First-principles data

At the r2SCAN with a full core hole level, an O atom (neighbours In at 2.11 Å (which has 6 O), In at 2.16 Å (6 O), In at 2.17 Å (6 O), In at 2.21 Å (6 O)) in low-density amorphous InGaZnO4 (5.53 g/cm³) (sample 6, generated by quenching, no defect introduced, smeared by 1 eV, energy axis anchored to the peak position measured for ZnO) (remark: not checked against measurements; a learned potential made the glass) shows a peak cross-section of the O K-edge absorption (1st of 2 peaks) of 1.05 Mb and a peak cross-section of the O K-edge absorption (2nd of 2 peaks) of 0.88 Mb.
At the r2SCAN with a full core hole level, an O atom (neighbours Ga at 1.94 Å (which has 4 O), In at 2.10 Å (5 O), In at 2.16 Å (6 O); 1.68 Å from the defect) at an O vacancy (charge +2; the missing O was bonded to 4 In; nearest metals In at 2.3 Å, In at 2.4 Å, In at 2.4 Å, Zn at 2.8 Å and In at 3.3 Å) in a-In–Ga–Zn–O with cation ratio In:Ga:Zn = 1:1:2 (spectral broadening 1 eV, measured ZnO peak used as the energy calibration standard) (remark: not checked against measurements; a learned potential made the glass; includes a lasting rearrangement of the glass) shows a peak cross-section of the O K-edge absorption (1st of 3 peaks) of 0.93 Mb, a peak cross-section of the O K-edge absorption (2nd of 3 peaks) of 0.83 Mb and a peak cross-section of the O K-edge absorption (3rd of 3 peaks) of 0.42 Mb.
According to r2SCAN with a full core hole, an O atom (neighbours Ga at 1.93 Å (which has 4 O), In at 2.11 Å (5 O), In at 2.21 Å (6 O), In at 2.24 Å (6 O)) in a-In-Ga-O (cation ratio In:Ga = 3:1) (sample 5, generated by quenching, no defect introduced, smeared by 1 eV, energy axis anchored to the peak position measured for ZnO) (remark: not checked against measurements; a learned potential made the glass) has a peak cross-section of the O K-edge absorption (1st of 2 peaks) of 1.16 Mb and a peak cross-section of the O K-edge absorption (2nd of 2 peaks) of 0.94 Mb.
At the LAK with a full core hole on r2SCAN geometries level, an O atom (neighbours Ga at 1.85 Å (which has 4 O), Ga at 1.91 Å (5 O), In at 2.27 Å (6 O)) in a-In–Ga–Zn–O with cation ratio In:Ga:Zn = 2:2:1 (sample 5, generated by quenching, no defect introduced, smeared by 1 eV, energy axis anchored to the peak position measured for ZnO) (remark: not checked against measurements; a learned potential made the glass) shows a peak cross-section of the O K-edge absorption (1st of 4 peaks) of 1.37 Mb, a peak cross-section of the O K-edge absorption (2nd of 4 peaks) of 0.86 Mb, a peak cross-section of the O K-edge absorption (3rd of 4 peaks) of 0.53 Mb and a peak cross-section of the O K-edge absorption (4th of 4 peaks) of 0.36 Mb.
According to LAK with a full core hole on r2SCAN geometries, an O atom (neighbours In at 2.13 Å (which has 5 O), In at 2.14 Å (5 O), In at 2.25 Å (6 O), In at 2.37 Å (6 O)) in a-In-Zn-O (cation ratio In:Zn = 5:1) (quenched structure 1 without defects, reorganized into a lower-energy form, spectrum broadened by 1 eV, energy scale aligned using the measured ZnO peak) (remark: not checked against measurements; a learned potential made the glass) has a peak cross-section of the O K-edge absorption (1st of 2 peaks) of 1.26 Mb and a peak cross-section of the O K-edge absorption (2nd of 2 peaks) of 0.67 Mb.
At the LAK with a full core hole on r2SCAN geometries level, an O atom (neighbours Ga at 1.84 Å (which has 4 O), Zn at 2.14 Å (6 O), In at 2.27 Å (5 O), In at 2.31 Å (6 O); 3.29 Å from the defect) at an O vacancy (charge +2; the missing O was bonded to 2 In, 1 Ga and 1 Zn; nearest metals Zn at 2.5 Å, In at 2.8 Å, Ga at 2.8 Å, In at 3.3 Å and In at 3.5 Å) in a-In–Ga–Zn–O with cation ratio In:Ga:Zn = 3:2:1 (spectral broadening 1 eV, measured ZnO peak used as the energy calibration standard) (remark: not checked against measurements; a learned potential made the glass; includes a lasting rearrangement of the glass) shows a peak cross-section of the O K-edge absorption (1st of 3 peaks) of 1.05 Mb, a peak cross-section of the O K-edge absorption (2nd of 3 peaks) of 0.54 Mb and a peak cross-section of the O K-edge absorption (3rd of 3 peaks) of 0.75 Mb.
At the r2SCAN with half a core hole level, an O atom (neighbours Zn at 1.89 Å (which has 3 O), Zn at 2.07 Å (4 O), In at 2.17 Å (6 O), In at 2.26 Å (5 O); 2.56 Å from the defect) at an O vacancy (charge +2; the missing O was bonded to 1 In and 3 Zn; nearest metals Zn at 2.2 Å, Zn at 2.2 Å, In at 2.6 Å, Zn at 2.6 Å and Zn at 3.5 Å) in amorphous In-Zn oxide (In:Zn = 1:3) (1 eV broadening, energy scale calibrated to ZnO's measured peak) (remark: not checked against measurements; a learned potential made the glass) shows a peak cross-section of the O K-edge absorption (1st of 3 peaks) of 1.14 Mb, a peak cross-section of the O K-edge absorption (2nd of 3 peaks) of 1.02 Mb and a peak cross-section of the O K-edge absorption (3rd of 3 peaks) of 0.55 Mb.
According to r2SCAN with half a core hole, an O atom (neighbours Zn at 1.92 Å (which has 4 O), Zn at 1.93 Å (4 O), In at 2.25 Å (5 O), In at 2.58 Å (6 O)) in a-In-Zn-O (cation ratio In:Zn = 1:2) (sample 4, generated by quenching, no defect introduced, smeared by 1 eV, energy axis anchored to the peak position measured for ZnO) (remark: not checked against measurements; a learned potential made the glass) has a peak cross-section of the O K-edge absorption (1st of 3 peaks) of 0.97 Mb, a peak cross-section of the O K-edge absorption (2nd of 3 peaks) of 0.65 Mb and a peak cross-section of the O K-edge absorption (3rd of 3 peaks) of 0.58 Mb.
At the r2SCAN with a full core hole level, an O atom (neighbours In at 2.05 Å (which has 5 O), In at 2.13 Å (6 O), In at 2.17 Å (6 O)) in a-In-Ga-O (cation ratio In:Ga = 2:1) (sample 6, generated by quenching, no defect introduced, smeared by 1 eV, energy axis anchored to the peak position measured for ZnO) (remark: not checked against measurements; a learned potential made the glass) shows a peak cross-section of the O K-edge absorption (1st of 2 peaks) of 1.03 Mb and a peak cross-section of the O K-edge absorption (2nd of 2 peaks) of 0.87 Mb.
At the r2SCAN with half a core hole level, the mean spectrum of 8 random O atoms in amorphous In-Ga-Zn oxide (In:Ga:Zn = 1:2:1) (defect-free, quenched sample 5, 1 eV broadening, energy scale calibrated to ZnO's measured peak) (remark: not checked against measurements; a learned potential made the glass) shows a peak cross-section of the O K-edge absorption (the only peak) of 1.06 Mb.
According to r2SCAN with half a core hole, an O atom (neighbours Zn at 1.86 Å (which has 4 O), Zn at 1.90 Å (4 O), In at 2.09 Å (5 O)) in amorphous In-Ga-Zn oxide (In:Ga:Zn = 2:1:3) (defect-free, quenched sample 3, 1 eV broadening, energy scale calibrated to ZnO's measured peak) (remark: not checked against measurements; a learned potential made the glass) has a peak cross-section of the O K-edge absorption (1st of 2 peaks) of 1.13 Mb and a peak cross-section of the O K-edge absorption (2nd of 2 peaks) of 0.61 Mb.
According to r2SCAN with a full core hole, an O atom (neighbours Ga at 1.87 Å (which has 4 O), Zn at 1.95 Å (4 O), Zn at 2.01 Å (4 O), Zn at 2.05 Å (4 O)) in amorphous Ga-Zn oxide (Ga:Zn = 1:2) (defect-free, quenched sample 1, 1 eV broadening, energy scale calibrated to ZnO's measured peak) (remark: not checked against measurements; a learned potential made the glass) has a peak cross-section of the O K-edge absorption (1st of 2 peaks) of 1.22 Mb and a peak cross-section of the O K-edge absorption (2nd of 2 peaks) of 0.40 Mb.
According to r2SCAN with a full core hole, an O atom (of a hydroxyl; neighbours In at 2.16 Å (which has 5 O), In at 2.29 Å (6 O), In at 2.46 Å (6 O); H at 0.972 Å; 0.97 Å from the defect) at interstitial H (charge +1; as a hydroxyl; nearest metals In at 2.7 Å, In at 2.7 Å, In at 2.7 Å, In at 3.2 Å and In at 3.2 Å) in a-In–Ga–Zn–O with cation ratio In:Ga:Zn = 10:1:1 (spectral broadening 1 eV, measured ZnO peak used as the energy calibration standard) (remark: not checked against measurements; a learned potential made the glass; the structure isn't a minimum in HSE06) has a peak cross-section of the O K-edge absorption (1st of 2 peaks) of 1.61 Mb and a peak cross-section of the O K-edge absorption (2nd of 2 peaks) of 0.58 Mb.
At the r2SCAN with a full core hole level, an O atom (neighbours Ga at 1.87 Å (which has 4 O), Ga at 1.87 Å (4 O), Zn at 1.97 Å (4 O); 2.53 Å from the defect) at an O vacancy (charge 0; the missing O was bonded to 2 Ga and 1 Zn; nearest metals Ga at 1.4 Å, Ga at 1.6 Å, Zn at 2.3 Å, Ga at 2.8 Å and Ga at 3.2 Å) in amorphous Ga-Zn oxide (Ga:Zn = 5:1) (1 eV broadening, energy scale calibrated to ZnO's measured peak) (remark: not checked against measurements; a learned potential made the glass) shows a peak cross-section of the O K-edge absorption (1st of 2 peaks) of 1.34 Mb and a peak cross-section of the O K-edge absorption (2nd of 2 peaks) of 0.36 Mb.
According to r2SCAN with half a core hole, an O atom (neighbours Ga at 1.85 Å (which has 4 O), Ga at 1.93 Å (5 O), Ga at 1.93 Å (5 O); 3.09 Å from the defect) at an O vacancy (charge 0; the missing O was bonded to 3 Ga; nearest metals Ga at 1.6 Å, Ga at 1.7 Å, Ga at 2.3 Å, Ga at 2.9 Å and Ga at 3.1 Å) in a-In-Ga-O (cation ratio In:Ga = 1:2) (spectral broadening 1 eV, measured ZnO peak used as the energy calibration standard) (remark: not checked against measurements; a learned potential made the glass) has a peak cross-section of the O K-edge absorption (1st of 4 peaks) of 0.99 Mb, a peak cross-section of the O K-edge absorption (2nd of 4 peaks) of 1.07 Mb, a peak cross-section of the O K-edge absorption (3rd of 4 peaks) of 0.76 Mb and a peak cross-section of the O K-edge absorption (4th of 4 peaks) of 0.64 Mb.